amorphous In-Ga-Zn oxide (In:Ga:Zn = 2:1:3), Ga atom (bonded to 4 O; 3.51 Å from the defect) at an O vacancy (charge +2; the missing O was bonded to 2 In and 2 Zn; nearest metals In at 2.3 Å, In at 2.6 Å, Zn at 2.7 Å, Zn at 3.0 Å and Zn at 3.1 Å) by HSE06 on r²SCAN geometries (remark: such values missed their lab check; a learned potential made the glass) → ⁷¹Ga quadrupolar coupling constant C_Q -7.5 MHz